First-principles data

According to MACE-MPA-0 (machine-learned potential), Mg1 O6 Sn1 Y2 in #123 (remark: without LO-TO splitting) has a highest-frequency Γ mode without LO–TO splitting of 862 1/cm. According to r2SCAN meta-GGA, MgO in F-43m (remark: doubtful: it includes the strain energy of another functional's geometry) has a total-energy difference E − E_R3̄m of 86.26 meV atom⁻¹.